First-principles data

formula	symmetry	case	functional	result
intermetallic Ca2AgZn3Sn4	P-4m2	-	r2SCAN	unscreened free-electron (Drude) plasma energy 4.42 eV; lowest unscreened intraband plasma energy over electric-field directions 2.45 eV; energy of the lowest-lying plasmon 12.33 eV; solar absorptance of an opaque sample 41 %; visible transmittance T_vis at a film thickness of 10 nm 19 %; width of the hyperbolic region 0.23 eV
CsCl-type europium sulphide	-	151Eu Mössbauer effect	r2SCAN	europium isomer shift referenced to EuF3 -11.6 mm/s; signed quadrupole coupling constant (QCC) of Eu 0.00 mm/s